Cu1 Ru1 Ti4 [P4/mmm, no. 123] was studied in r²SCAN, where its unscreened free-carrier plasma energy ħω_p equals 3.83 eV, its lowest of the three principal unscreened plasma energies equals 2.51 eV, its lowest plasmon energy ħω_pl equals 11.28 eV, its solar energy absorption of an opaque layer equals 41 %, its light transmittance τ_v of a 10 nm layer equals 16 % and its hyperbolic spectral bandwidth Δ(ħω) equals 0.00 eV.
Within r²SCAN, Dy2 Ni12 P7 [P-6, no. 174] is found to have an unscreened free-carrier plasma energy ħω_p of 1.92 eV, a lowest of the three principal unscreened plasma energies of 1.22 eV, a lowest plasmon energy ħω_pl of 19.85 eV, a plasmonic quality factor −ε_1/ε_2 at 633 nm of 0.00, a solar energy absorption of an opaque layer of 46 % and a light transmittance τ_v of a 10 nm layer of 33 %.
Within r²SCAN, In1 Mn2 Pd3 [Cmmm, no. 65] is found to have an unscreened free-carrier plasma energy ħω_p of 3.79 eV, a lowest of the three principal unscreened plasma energies of 2.52 eV, a lowest plasmon energy ħω_pl of 10.14 eV, a solar energy absorption of an opaque layer of 41 %, a light transmittance τ_v of a 10 nm layer of 19 % and a hyperbolic spectral bandwidth Δ(ħω) of 0.00 eV.
La2 S4 Sr1 Y1 [P2/m, no. 10] was studied in r²SCAN, where its unscreened free-carrier plasma energy ħω_p equals 4.32 eV, its lowest of the three principal unscreened plasma energies equals 4.10 eV, its lowest plasmon energy ħω_pl equals 2.61 eV, its width of the transparent region above the plasmon frequency equals 0.00 eV, its plasmonic quality factor −ε_1/ε_2 at 633 nm equals 0.56 and its solar energy absorption of an opaque layer equals 42 %.
Within r²SCAN, Al3 Pt4 Si1 Sr2 [P-4m2, no. 115] is found to have an unscreened free-carrier plasma energy ħω_p of 4.58 eV, a lowest of the three principal unscreened plasma energies of 2.90 eV, a lowest plasmon energy ħω_pl of 12.38 eV, a plasmonic quality factor −ε_1/ε_2 at 633 nm of 0.57, a solar energy absorption of an opaque layer of 33 % and a light transmittance τ_v of a 10 nm layer of 32 %.
Within r²SCAN, Au6 In2 Si1 [R-3m, no. 166] is found to have an unscreened free-carrier plasma energy ħω_p of 5.66 eV, a lowest of the three principal unscreened plasma energies of 5.57 eV, a lowest plasmon energy ħω_pl of 10.56 eV, a plasmonic quality factor −ε_1/ε_2 at 633 nm of 0.94, a solar energy absorption of an opaque layer of 26 % and a light transmittance τ_v of a 10 nm layer of 23 %.
Ni1 Ti1 Zr2 [P4mm, no. 99] was studied in r²SCAN, where its unscreened free-carrier plasma energy ħω_p equals 3.45 eV, its lowest of the three principal unscreened plasma energies equals 2.99 eV, its lowest plasmon energy ħω_pl equals 16.39 eV, its plasmonic quality factor −ε_1/ε_2 at 633 nm equals 0.43, its solar energy absorption of an opaque layer equals 35 % and its light transmittance τ_v of a 10 nm layer equals 22 %.
Within r²SCAN, Ag4 Se1 Te2 [C2/m, no. 12] is found to have an unscreened free-carrier plasma energy ħω_p of 1.86 eV, a lowest of the three principal unscreened plasma energies of 1.08 eV, a lowest plasmon energy ħω_pl of 11.87 eV, a solar energy absorption of an opaque layer of 62 %, a light transmittance τ_v of a 10 nm layer of 43 % and a hyperbolic spectral bandwidth Δ(ħω) of 0.10 eV.